DFT results

CuGaSr2 (#160) by r2SCAN+rVV10 => magnetisation 0.022 T, spin polarisation at Fermi level 39 %
high-temperature O5V3 (#15) by r²SCAN => magnetisation 0.72 T, spin polarisation at Fermi level 100 %